DFT results

At the r2SCAN level, KHgSbTe3 in P21/c shows a bulk modulus of 13 GPa. At the AMSET without the carriers' screening of phonons (r²SCAN's bands fitted to HSE06's, with spin-orbit coupling) level, the lithium molybdenum oxide LiMoO2 in P-1 (temperature: 900, bands: hse06, carriers: holes, doping: 19) shows a Seebeck coefficient with 10¹⁹ holes per cm³ at 900 K by AMSET of 640 μV/K, a peak power factor with holes at 900 K by AMSET of 5.8 μW/(cm K²), a peak power factor with holes at 900 K by AMSET along the best axis of 16.8 μW/(cm K²), a ratio of the best axis's peak power factor with holes at 900 K by AMSET to the worst axis's at that doping of 85.8 and a peak figure of merit with holes at 900 K for an assumed lattice of 0.47. At the r2SCAN level, the tin germanide Sn3Ge in P-4m2 shows a magnetic moment of 0.00 μB per atom. According to anisotropic Eliashberg theory in r²SCAN, Y4Se3S in R-3m has a superconducting temperature by anisotropic Eliashberg theory in r2SCAN, with any correction for spin-orbit coupling of 1.7 K. According to HSE06, Mo2SiSe2S4 in P21/m has a computed band gap of 0.89 eV. According to r2SCAN, the lithium calcium scandium oxide Li2Ca5Sc4O10 in R-3m has a largest atomic moment of 0.10 μB, a magnetisation of 0.04 T and a size of the spin polarisation at Fermi level of 1 %. At the r²SCAN+rVV10 level, the lithium neodymium oxide LiNdO2 in P21/c shows a density of 6.22 g/cm³ and an energy above competing phases of -15 meV/atom. At the r2SCAN level, a (103)-oriented HoRuAsO surface in P4/nmm shows a surface energy of 1.38 J/m².